Calculated properties

| compound | space group | functional | ρ_calc [g/cm³] | signed distance to the hull of all other phases (positive above) [meV atom⁻¹] | atomisation energy per atom [eV per atom] | DOS at the Fermi level [per eV per atom] |
|---|---|---|---|---|---|---|
| Ni7Ge3 | Cmmm | r²SCAN | 9.21 | 54 | 4.62 | 0.36 |